Calculated properties

Formula & Symmetry & Case & Functional & Remark & Result & experimental value \\
\hline
Nb5Si3 & Fmmm & Sr substituting for Nb (site 1 of 3), 1 in 20 & HSE06 hybrid DFT & - & substitution energy 5.8 eV & - \\
Hf3S2SeTe3 & Cm & neutral Te vacancy (site 3 of 3), 27-atom cell & optB88-vdW & - & average DOS within approximately ±0.4 eV of the Fermi level 0.378 states/eV per atom & - \\
CrCoP & Pnma & Te replacing P, 1 out of 8 & DFT (PBEsol) & - & average DOS within approximately ±0.4 eV of the Fermi level 0.955 states/eV per atom; spin polarization near the Fermi level 31.34 %; net μ$_{spin}$ per cell 15.38 Bohr magnetons; largest local spin magnetic moment μ$_{spin}$ 1.723 Bohr magnetons & - \\
Li$_{2}$ThTl$_{2}$S$_{4}$ & C2/m & neutral Th vacancy defect, 36-atom host supercell, chemical potentials taken from the elemental phases & MACE-MPA-0 (machine-learned potential) & - & E$_{f}$ 7.9 eV & - \\
K2TlBr3 & Immm & (010) surface, 6.5 Å film & r2SCAN meta-GGA & - & electron affinity 1.3 eV & - \\
Sr$_{6}$AlGa$_{3}$As$_{8}$ & P1 & - & HSE06 hybrid DFT & - & alloy formation enthalpy from the C2/c parent compounds Sr$_{3}$Ga$_{2}$As$_{4}$ and Sr$_{3}$Al$_{2}$As$_{4}$ 0.126 meV atom⁻¹ & - \\
HfZrPd$_{4}$In$_{2}$ & P-6m2 & neutral antisite In on the Pd sublattice (next to 3 Hf, 3 In, 4 Pd and 1 Zr), 32-atom host supercell, chemical potentials taken from the elemental phases & HSE06 hybrid DFT & doubtful: it includes the strain energy of another functional's geometry & E$_{f}$ 1.0 eV & - \\
Ti$_{3}$ZnN (10-10) surface & P6$_{3}$/mmc & 4.9 Å thick film & DFT-LDA & - & vacuum work function 4.3 eV & - \\
Lu$_{2}$AlGaC$_{2}$ & Pm & - & PET-MAD-S 1.6 (machine-learned potential) & - & θ$_{D}$^el 433.2 K & - \\
Si$_{4}$CGe$_{3}$ & P3m1 & Sn replacing C, 1 out of 4 & DFT-LDA & - & average DOS within approximately ±0.4 eV of the Fermi level 0.152 states/eV per atom & - \\
Cd$_{4}$SnS$_{3}$Te$_{2}$ & R3m & - & PET-OMat-S (machine-learned potential) & - & average volume per atom 25 A^3/atom & - \\
2H-WS$_{2}$ & P6$_{3}$/mmc & C replacing S, 1 out of 16 & r²SCAN+D3(BJ) & - & theoretical widest band gap in the vicinity of the Fermi level 0.217 eV; theoretical gap between the highest occupied and lowest unoccupied levels 0.217 eV & undoped WS2 (2H, P63/mmc): band gap 1.3 eV (indirect) \\
ZrPdSi & Pnma & Nb replacing Zr, 1 out of 8 & TPSS & doubtful: it includes the strain energy of another functional's geometry & substitution energy 1.0 eV & - \\
CaIr2Zn4 & I4/mmm & (101) surface, 8.2 Å film & DFT-LDA & - & average DOS within approximately ±0.2 eV of the Fermi level 0.534 states/eV per atom & - \\
ordered GaTe$_{0.5}$Se$_{0.5}$ & C2/m & free-standing 2D crystal, number of layers: 1 & DFT-LDA & - & electron affinity 4.3 eV & - \\
VCr$_{3}$ (001) surface & Cmcm & 8.1 Å thick film & r2SCAN meta-GGA & - & average DOS within approximately ±0.2 eV of the Fermi level 0.879 states/eV per atom & - \\
Sc$_{4}$TiIr$_{5}$ (110) surface & P4/mmm & 4.4 Å thick film & HSEsol & - & theoretical band gap E$_{g}$ 0.0 eV & - \\
CdSbO$_{2}$Cl (110) surface & P2$_{1}$/m & 13.2 Å thick film & HSE06 hybrid DFT & - & theoretical band gap E$_{g}$ 3.5 eV & - \\
IrPdSi & F-43m & neutral Pd vacancy defect, 48-atom host supercell, chemical potentials taken from the elemental phases & r2SCAN meta-GGA & - & E$_{f}$ 2.1 eV & - \\
V$_{3}$WMo$_{4}$ & P4/mmm & neutral W vacancy defect, 32-atom host supercell, chemical potentials taken from the elemental phases & r²SCAN+SOC & - & E$_{f}$ 3.9 eV & - \\
Hf$_{3}$VS$_{8}$ & P2/m & neutral Hf vacancy defect (site 3 of 3), 24 atoms per supercell & r²SCAN+D3(BJ) & - & average displacement of first-nearest-neighbor atoms away from the defect site -0.032 Å; greatest distance moved by any host atom 0.143 Å & - \\
Pt4S3Se3Te2 & Cm & sheet, 2 layers & r²SCAN+D3(BJ) & - & energy of cleavage 0.5 J/m² & - \\
Ba$_{2}$HfOS$_{3}$ (010) surface & Immm & 5.0 Å thick film & TM & doubtful: it includes the strain energy of another functional's geometry & surface energy γ 0.6 J/m² & - \\
Ag$_{3}$PSe$_{4}$ & Pmn2$_{1}$ & In replacing Ag (site 2 of 2), 1 out of 12 & r2SCAN meta-GGA & - & cell length a 8.156 Å; unit cell dimension b 7.210 Å; c lattice constant 6.786 Å; ⟨d$_{NN}$⟩ (dopant site, 6-fold coordination) 3.030 Å; volume change per atom 2.017 % & - \\
In2Al2PSb3 & P1 & Te substituting for Sb (site 1 of 3), 1 in 12 & r2SCAN meta-GGA & - & substitution energy 0.4 eV & - \\
CoPt$_{3}$ (110) surface & Pmmm & 6.6 Å thick film & DFT-LDA & - & magnetic moment 0.8 Bohr magnetons per atom & - \\
In2Ga2BAs5 & I-4m2 & Si substituting for B, 1 in 5 & GAM & doubtful: it includes the strain energy of another functional's geometry & substitution energy -2.0 eV & - \\
TiCoAl$_{4}$ (010) surface & Amm2 & 7.8 Å thick film & DFT (PBEsol) & - & average DOS within approximately ±0.2 eV of the Fermi level 0.636 states/eV per atom & - \\
BaSrPtO$_{3}$ (100) surface & C2/m & 12.9 Å thick film & AM05 & - & electron affinity 1.3 eV & - \\
Mg$_{4}$Ru$_{2}$AlIn & C2/m & - & TM & doubtful: it includes the strain energy of another functional's geometry & enthalpy of formation -0.1 eV/atom & - \\
Nb$_{3}$Ir & Pm-3n & Na replacing Nb, 1 out of 24 & v2-sregTM & - & average DOS within approximately ±0.4 eV of the Fermi level 0.714 states/eV per atom & - \\
TaMoN (101) surface & P4/nmm & 8.6 Å thick film & r²SCAN+SOC & - & theoretical band gap E$_{g}$ 0.0 eV & - \\